NbFeRhZn (F-43m); r2SCAN; mean Bader basin volume (Nb): 13.4 Å³; mean Bader basin volume (Fe): 12.9 Å³; mean Bader basin volume (Rh): 18.0 Å³; mean Bader basin volume (Zn): 12.1 Å³
tetragonal Pd₆Cu₂Si (#136); r2SCAN; mean Bader basin volume (Pd): 15.6 Å³; mean Bader basin volume (Cu): 10.7 Å³; mean Bader basin volume (Si): 9.6 Å³
AlPoCl (Pnnm); r2SCAN+rVV10; mean Bader basin volume (Al): 8.8 Å³; mean Bader basin volume (Po): 49.3 Å³; mean Bader basin volume (Cl): 34.3 Å³
MnNi2 (Cmcm); r2SCAN; mean Bader basin volume (Mn): 10.6 Å³; mean Bader basin volume (Ni): 12.0 Å³
eta-carbide Ti₃NiAl₂C; r2SCAN; mean Bader basin volume (Ti): 10.5 Å³; mean Bader basin volume (Ni): 24.5 Å³; mean Bader basin volume (Al): 11.4 Å³; mean Bader basin volume (C): 14.1 Å³
monoclinic C₄₀H₁₆Br₂N₈O₂ (#5); r2SCAN+rVV10; mean Bader basin volume (C): 9.8 Å³; mean Bader basin volume (H): 5.9 Å³; mean Bader basin volume (O): 16.1 Å³; mean Bader basin volume (N): 23.2 Å³; mean Bader basin volume (Br): 35.4 Å³
tetragonal CaZn₂Ge₂ (#139); r2SCAN; mean Bader basin volume (Ca): 14.6 Å³; mean Bader basin volume (Zn): 16.3 Å³; mean Bader basin volume (Ge): 24.4 Å³
monoclinic Ba₃Ag₃Sn₈ (#12); r2SCAN; mean Bader basin volume (Ba): 27.6 Å³; mean Bader basin volume (Ag): 24.8 Å³; mean Bader basin volume (Sn): 30.6 Å³
monoclinic CrVO₄ (chromium vanadate) (#13); r2SCAN+U; mean Bader basin volume (Cr): 7.5 Å³; mean Bader basin volume (V): 6.2 Å³; mean Bader basin volume (O): 11.0 Å³
Rb3ScTa2O8 (P-3m1); r2SCAN; mean Bader basin volume (Rb): 24.9 Å³; mean Bader basin volume (Sc): 8.6 Å³; mean Bader basin volume (Ta): 11.7 Å³; mean Bader basin volume (O): 17.7 Å³
orthorhombic CaFe₆Ga₆ (#71); r2SCAN; mean Bader basin volume (Ca): 12.1 Å³; mean Bader basin volume (Fe): 13.1 Å³; mean Bader basin volume (Ga): 16.2 Å³
rhombohedral Co₂PdSn₄ (#166); r2SCAN; mean Bader basin volume (Co): 14.4 Å³; mean Bader basin volume (Pd): 20.1 Å³; mean Bader basin volume (Sn): 20.7 Å³
CuNi2Mn3(PO4)6 (P1); r2SCAN+U; mean Bader basin volume (Cu): 8.4 Å³; mean Bader basin volume (Ni): 10.1 Å³; mean Bader basin volume (Mn): 6.6 Å³; mean Bader basin volume (P): 2.8 Å³; mean Bader basin volume (O): 14.3 Å³
CaRu4As12 (Im-3); r2SCAN; mean Bader basin volume (Ca): 14.1 Å³; mean Bader basin volume (Ru): 16.8 Å³; mean Bader basin volume (As): 19.1 Å³
monoclinic K₂TiPo₃ (#15); r2SCAN+rVV10; mean Bader basin volume (K): 23.8 Å³; mean Bader basin volume (Ti): 12.9 Å³; mean Bader basin volume (Po): 55.9 Å³
monoclinic TiRhPt₃ (#12); r2SCAN; mean Bader basin volume (Ti): 8.9 Å³; mean Bader basin volume (Rh): 14.3 Å³; mean Bader basin volume (Pt): 17.1 Å³
LiVO2(IO3)2 (P21/c); r2SCAN; mean Bader basin volume (Li): 3.0 Å³; mean Bader basin volume (V): 6.6 Å³; mean Bader basin volume (I): 15.6 Å³; mean Bader basin volume (O): 14.4 Å³
K2Ni2PuS4 (C2/m); r2SCAN; mean Bader basin volume (K): 21.1 Å³; mean Bader basin volume (Ni): 12.6 Å³; mean Bader basin volume (Pu): 19.0 Å³; mean Bader basin volume (S): 28.1 Å³
orthorhombic Nb₃Rh₄In (#51); r2SCAN; mean Bader basin volume (Nb): 13.6 Å³; mean Bader basin volume (Rh): 17.7 Å³; mean Bader basin volume (In): 15.3 Å³
tetragonal BaCu₄Al₈ (#139); r2SCAN; mean Bader basin volume (Ba): 22.6 Å³; mean Bader basin volume (Cu): 17.7 Å³; mean Bader basin volume (Al): 14.4 Å³
WNi12In3 (P4/mmm); r2SCAN; mean Bader basin volume (W): 13.4 Å³; mean Bader basin volume (Ni): 11.8 Å³; mean Bader basin volume (In): 14.1 Å³
trigonal BiNiV₂O₈ (#164); r2SCAN+U; mean Bader basin volume (Bi): 15.8 Å³; mean Bader basin volume (Ni): 8.8 Å³; mean Bader basin volume (V): 7.8 Å³; mean Bader basin volume (O): 15.4 Å³
triclinic VO₂ (vanadium dioxide) (#1); r2SCAN+U; mean Bader basin volume (V): 6.9 Å³; mean Bader basin volume (O): 11.8 Å³
tetragonal MgMnGaO₄ (#91); r2SCAN+U; mean Bader basin volume (Mg): 5.3 Å³; mean Bader basin volume (Mn): 7.8 Å³; mean Bader basin volume (Ga): 7.0 Å³; mean Bader basin volume (O): 13.6 Å³